Simulation summary

clean (-111) face of ZrO2 in the monoclinic phase, surface Zr atom (bonded to 6 O, and to F of the adsorbate; 1.1 Å below the adsorbate-free surface's top heavy atom) beside intact adsorbed XeF2, θ = 0.75 nm⁻² / r2SCAN on r2SCAN+rVV10 geometries (remark: at best metastable, as a reacted form is lower) / Zr Bader charge (ground state): 2.67 e / QTAIM charge of Zr in the presence of the core hole, including the hole's charge: 2.71 e